DFT results

SnRh4Sb3 [Pm] by r²SCAN => resistivity–mean free path product along the worst axis 32.4 ×10⁻¹⁶ Ω m²
Be2PN3 [Cmc21] by GW (G0W0 from r²SCAN) => theoretical band gap 7.19 eV
IrEuGeH [P4/nmm] by r²SCAN => closest Eu–H contact distance 2.39 Å, closest Ir–Ge contact distance 2.46 Å
AmCrSrBaO6 [C2/c] by r²SCAN+U => theoretical band gap 0.74 eV
CsSn2(AsO4)3 [R-3c] by r²SCAN => bandgap (r2SCAN, SOC not included) 3.08 eV
Ta3Sr2KO10 [P4/mmm] by r²SCAN + SOC => energy separation of the spin-split valence bands 0.00 meV, valence-band spin-splitting coefficient α 0.00 eV Å, conduction-band spin splitting Δ_c 0.00 meV, conduction band spin splitting parameter α_c 0.00 eV Å
Y2Pd [Pnma] by r²SCAN => density of states at the Fermi energy 1.07 per eV per atom
Au6ScY [C2/m] by r²SCAN => ⟨q_Bader⟩(Y) 1.85 e, ⟨q_Bader⟩(Sc) 1.73 e, ⟨q_Bader⟩(Au) -0.60 e
AgRhSr2N [P4/mmm] by r²SCAN => cell volume per atom 22.2 Å3/atom
YOHSe [P21/m] by HSE => theoretical smallest direct gap 3.78 eV, theoretical band gap in the presence of spin-orbit coupling 3.04 eV
Zn6TiMg5 [Cmmm] by r²SCAN => 3d-projected electron count per Ti site in the occupied bands 3.5, occupied Ti 3d band centre relative to E_F -1.36 eV, 3d-projected electron count per Zn site in the occupied bands 10, occupied Zn 3d band centre relative to E_F -7.61 eV
TcTlKF6 [P-31c] by HSE => theoretical smallest direct gap 4.37 eV